In2Al2Sb3As (P-4m2) | SevenNet-l3i5 (machine-learned potential) | V/N: 31.7 Å^3/atom
Th2NSbO (P3m1) | DFT (PBEsol) | V/N: 21.0 Å^3/atom